DFT results

LDA predicts that CoNiAsP [Pmm2] has a V/N of 12 A^3/atom.